Calculated properties

Crystal	Space group	Method	r.m.s. velocity on the Fermi surface [10⁵ m/s]	ħω_p,a [eV]	b-axis plasma frequency [eV]	ωp,c [eV]
Rh4GaGe3	R3	r²SCAN	2.77	2.92	2.92	2.96